First-principles data

crystal  symmetry  system  theory  remark  result
Ti-Zn-Ga compound Ti₄ZnGa₁₁  #99  niobium substituting for titanium (site 3 of 4), 25% Nb  DFT-LDA  -  density of states within about 0.4 eV of the Fermi level 0.304 states/eV per atom
SrPdSi  P213  Pt substituting for Pd, 1 in 16  HSE06 hybrid DFT  -  density of states within about 0.4 eV of the Fermi level 0.229 states/eV per atom
Ti₇MoCN₃  #8  -  BEEF-vdW  -  density of states within about 0.4 eV of the Fermi level 0.520 states/eV per atom
Sc₆As₂PSb₂Bi  #12  -  rMS-RPBEl  -  density of states within about 0.4 eV of the Fermi level 0.221 states/eV per atom
Zr3TiMoC5  Cm  neutral Mo-on-Zr antisite (site 1 of 3), 30-atom cell  HSE06 hybrid DFT  -  density of states within about 0.4 eV of the Fermi level 0.198 states/eV per atom
W₃VS₄Te₄  #156  -  MGGAC  doubtful  density of states within about 0.4 eV of the Fermi level 0.151 states/eV per atom
Sr₃Cu₂Zn₂As₄ (strontium copper zinc arsenide)  #164  -  HISS  -  density of states within about 0.4 eV of the Fermi level 0.006 states/eV per atom
Sr-Zn-Ga compound Sr₃Zn₃Ga  #2  -  GGA-PBEsol  -  density of states within about 0.4 eV of the Fermi level 0.688 states/eV per atom; shear modulus (Hill average) 17.33 GPa; Young's modulus (Hill average) 44.35 GPa; Poisson's ratio (Hill average) 0.280; longitudinal speed of sound in a polycrystal 3.476 km/s; transverse speed of sound in a polycrystal 1.923 km/s
Co₂HfSi₂ (cobalt hafnium silicide)  #139  bismuth substituting for hafnium, 1 in 5  DFT-LDA  -  density of states within about 0.4 eV of the Fermi level 0.591 states/eV per atom
Ca₂MgRuO₆ (calcium magnesium ruthenium oxide)  #12  -  GGA-PBEsol  -  density of states within about 0.4 eV of the Fermi level 0.373 states/eV per atom; spin polarisation near the Fermi level 55.66 %; largest spin moment on one atom 1.067 μB
orthorhombic PtSi  Pnma  Bi substituting for Pt, 1 in 16  GGA-PBEsol  -  density of states within about 0.4 eV of the Fermi level 0.317 states/eV per atom
A15 Mo₃Pt  -  silver substituting for platinum, 1 in 8  DFT-LDA  -  density of states within about 0.4 eV of the Fermi level 0.976 states/eV per atom
CrNi3Mo4B4  Aem2  -  GGA-PBEsol  -  density of states within about 0.4 eV of the Fermi level 0.685 states/eV per atom; energy of mixing from CrMoB and NiMoB in the P4/nbm structure 11.24 meV/atom
Li8TaO6  R-3  -  HSE06 hybrid DFT  -  density of states within about 0.4 eV of the Fermi level 0.268 states/eV per atom
Zr-Ti-Zn-Ga compound ZrTiZnGa  #119  scandium substituting for zirconium, 1 in 8  r2SCAN+SOC  -  density of states within about 0.4 eV of the Fermi level 0.725 states/eV per atom
La-Ru-Ir-Pt compound La₈RuIrPt₂  #10  neutral platinum vacancy defect, 24-atom cell  r2SCAN meta-GGA  -  density of states within about 0.4 eV of the Fermi level 1.089 states/eV per atom
Hf5IrNi2  Fmmm  neutral Ni-on-Hf antisite (15-fold site), 32-atom cell  HSE06 hybrid DFT  -  density of states within about 0.4 eV of the Fermi level 0.650 states/eV per atom
La₂PTe  #166  neutral phosphorus vacancy defect, 28-atom cell  GGA-PBEsol  -  density of states within about 0.4 eV of the Fermi level 0.502 states/eV per atom
Cr₂TiTa₂C₅ (chromium titanium tantalum carbide)  #160  vanadium substituting for titanium, 1 in 4  MS-PBEl  not the ground state  density of states within about 0.4 eV of the Fermi level 0.327 states/eV per atom; spin polarisation near the Fermi level 24.55 %; net spin moment of the cell 18.14 μB; largest spin moment on one atom 2.359 μB
MgZr2ScRu2  I4mm  -  r2SCAN meta-GGA  -  density of states within about 0.4 eV of the Fermi level 0.571 states/eV per atom; energy of mixing from MgSc3Ru2 and MgZr3Ru2 in the P4/mmm structure -8.026 meV/atom
Ru-Pt-Ni-Al compound RuPt₂NiAl₄  #139  -  SOGGA  -  density of states within about 0.4 eV of the Fermi level 0.333 states/eV per atom
yuanjiangite (AuSn)  -  lead substituting for gold, 1 in 16  BEEF-vdW  -  density of states within about 0.4 eV of the Fermi level 0.381 states/eV per atom
Pt-Au compound PtAu₇  #225  -  GAM  -  density of states within about 0.4 eV of the Fermi level 0.261 states/eV per atom
SnGe₃ (tin germanide)  #160  neutral tin interstitial, 32-atom cell  HISS  -  density of states within about 0.4 eV of the Fermi level 0.106 states/eV per atom
VTaNbC₃ (vanadium tantalum niobium carbide)  #156  hafnium substituting for vanadium (site 1 of 2), 25% Hf  HSE06 hybrid DFT  -  density of states within about 0.4 eV of the Fermi level 0.281 states/eV per atom
PdPb2  I4/mcm  -  DFT-LDA  -  density of states within about 0.4 eV of the Fermi level 0.443 states/eV per atom
TiSn₃S₆Te₂  #156  phosphorus substituting for sulfur (site 3 of 6), 1 in 24  r2SCAN+D3(BJ)  -  density of states within about 0.4 eV of the Fermi level 0.191 states/eV per atom
Pt₅S₄Se₃Te₃  #156  neutral tellurium interstitial, 45-atom cell  r2SCAN meta-GGA  -  density of states within about 0.4 eV of the Fermi level 0.262 states/eV per atom
PtAs (platinum arsenide)  #164  neutral platinum vacancy defect, 36-atom cell  N12  -  density of states within about 0.4 eV of the Fermi level 0.430 states/eV per atom
Ti-Mo-Pt-Al compound Ti₃Mo₃PtAl  #146  cadmium substituting for aluminum, 1 in 4  GGA-PBEsol  -  density of states within about 0.4 eV of the Fermi level 0.931 states/eV per atom
W-Ru-Al compound WRu₄Al₃  #139  neutral aluminum vacancy defect (site 2 of 2), 32-atom cell  GGA-PBEsol  -  density of states within about 0.4 eV of the Fermi level 0.557 states/eV per atom
Ca2MgCu2  P-3m1  -  r2SCAN+rVV10  -  density of states within about 0.4 eV of the Fermi level 0.632 states/eV per atom